Computed values

crystal; space group; system; theory; remark; result
Ta2Se; P4/nmm; Zr-on-Ta substitution (14-fold site), 1 in 16; rev-vdW-DF2; -; density of states within about 0.4 eV of the Fermi level 0.581 states/eV per atom
SrLa2; I4/mmm; (110) surface, 5.3 Å film; GGA-PBEsol; -; work function 2.8 eV
YPt2Ge; P63/mmc; -; PET-OMat-S (machine-learned potential); -; "elastic constant C44 54.13 GPa; Poisson's ratio (Hill average) 0.352; longitudinal speed of sound in a polycrystal 4.026 km/s; transverse speed of sound in a polycrystal 1.925 km/s; elastic Debye temperature 241.6 K"
ScAuZnIn; F-43m; (110) surface, 9.4 Å film; r²SCAN; -; density of states within about 0.2 eV of the Fermi level 0.450 states/eV per atom
ScAu3; Pmmn; -; HSE06; -; density of states within about 0.2 eV of the Fermi level 0.315 states/eV per atom
K2NiF4-type Ca2SiO4; -; (001) surface, 11.6 Å film; r²SCAN; -; electron affinity 0.6 eV
RbLi2F3; I4/mmm; (100) surface, 5.8 Å film; HSE06; -; surface energy 0.4 J/m²
RbCdIrCl6; P312; (11-20) surface, 9.8 Å film; MACE-MPA-0+D3(BJ) (machine-learned potential); -; surface energy 0.4 J/m²
ordered Mg0.25Zn0.75O; I4/mmm; -; HSE06; -; "lattice constant a 4.254 Å; lattice constant c 8.529 Å; density 6.119 g/cm³; mean distance to the nearest neighbour 2.118 Å; shortest distance between two atoms 2.102 Å"
Hf3Zr2S5Se5; P3m1; neutral S antisite on the Se site (site 1 of 5), 45-atom cell, from the pure elements; LDA; doubtful: it includes the strain energy of another functional's geometry; formation energy -0.5 eV
CaMg14Zr; P-6m2; -; r²SCAN; -; density of states within about 0.4 eV of the Fermi level 0.499 states/eV per atom
Ti7VC4; R3m; -; HSE06; -; "density of states within about 0.4 eV of the Fermi level 0.398 states/eV per atom; shear modulus (Hill average) 74.96 GPa; Young's modulus (Hill average) 194.5 GPa; elastic constant C11 312.0 GPa; elastic constant C12 104.8 GPa; elastic constant C13 70.78 GPa"